Simulation summary

1. zinc-blende GeSi (F-43m, cubic), defect pair of F in an interstitial position and a P-for-Si substitution, alloy with ordered site occupancy: HSE06 (remark: P_Si(+1) can rearrange into a lower defect; F_i can rearrange into a lower defect) binding energy (positive if they attract) (P_Si(+1) + F_i(-1) → P_Si–F_i(0)) 0.33 eV
2. lanthanum tantalum oxide (LaTa3O9) (Pnma, orthorhombic), W-for-Ta substitution, on the 4a site, fractional coordinates 0, 0, 0: HSE06 transition level above valence band (+1/0) 2.95 eV, transition level below conduction band (+1/0) 1.34 eV, transition level above valence band (0/-1) 3.49 eV, transition level below conduction band (0/-1) 0.81 eV, transition level above valence band (-1/-2) 4.14 eV, transition level below conduction band (-1/-2) 0.15 eV
3. strontium cobalt gold nitride (Sr2CoAuN) (P4/mmm, tetragonal), (001) face, Sr2N-terminated, with CoAu beneath and, on the other side, CoAu-terminated, with Sr2N beneath: r²SCAN mean surface energy 1.11 J/m², mean tensile surface stress averaged over directions 1.1 N/m
4. laurionite-type HIOPb, S-for-O substitution: r²SCAN with HSE06 band edges zero phonon line (electron capture at charge +1) 3.09 eV, relaxation energy (electron capture at charge +1) 0.98 eV, mean phonon energy (electron capture at charge +1) 34 meV, classical barrier to nonradiative capture (electron capture at charge +1) 1.13 eV, emission peak if radiative (electron capture at charge +1) 2.11 eV, emission width at 300 K (electron capture at charge +1) 0.57 eV
5. intermetallic Co3Ni7 (C2/m, monoclinic), (010) face, Co3Ni7-terminated, with Co3Ni7 beneath: r²SCAN outer atoms move out from slab middle (Co) 0.00 Å, outer atoms move out from slab middle (Ni) -0.06 Å
6. titanium gallium oxide (Ti6Ga2O) (Fm-3m, cubic), (110) face, terminated by 2 Ti, with Ti2Ga2O beneath, from the bulk band edges: HSE06 ionization energy 3.8 eV
7. α-quartz GeO2 (P3121), N on O's site next to Y on Ge's site: r²SCAN (remark: N_O–Y_Ge can rearrange into a lower defect; the host may rearrange around N_O–Y_Ge(+1); Y_Ge can rearrange into a lower defect) binding energy (positive if they attract) (N_O(+1) + Y_Ge(0) → N_O–Y_Ge(+1)) 2.54 eV
8. barium silver antimonide (Ba2AgSb) (Fm-3m, cubic), H in an interstitial position: r²SCAN+rVV10 with HSE06 band edges zero phonon line (hole capture at charge -1) 0.25 eV, relaxation energy (hole capture at charge -1) 0.11 eV, mean phonon energy (hole capture at charge -1) 17 meV, lower bound on the Huang Rhys factor (hole capture at charge -1) 6.4, classical barrier to nonradiative capture (hole capture at charge -1) 0.04 eV
9. LaAg3P2S8 (C2/c), F on S's site, site 8f at 0.14 0.25 0.31, in the growth that favours it most: r²SCAN with HSE06 band edges formation energy with Fermi level at valence band top (charge +1) 0.17 eV, formation energy with Fermi level at valence band top (charge -1) 3.03 eV
10. Hg3CdS4 (Pmn21), S on Cd's site, in the growth that favours it most: r²SCAN+rVV10 with HSE06 band edges (remark: further charges may be stable) formation energy with Fermi level at valence band top (charge +4) 0.99 eV, formation energy with Fermi level at valence band top (charge +3) 0.78 eV, formation energy with Fermi level at valence band top (charge +2) 0.64 eV, formation energy with Fermi level at valence band top (charge +1) 0.96 eV, formation energy with Fermi level at valence band top (charge 0) 1.57 eV
11. Ba2O11Te2V2 (P21/m, monoclinic), (100) face, terminated by 2 O, with 2 Ba beneath, from the bulk band edges: HSE06 electron affinity 1.9 eV
12. CaNi4Sn2 (I4/mcm), (110) surface, ending in half a plane of Ca over Sn: r²SCAN outer atoms move out from slab middle (Ca) -0.24 Å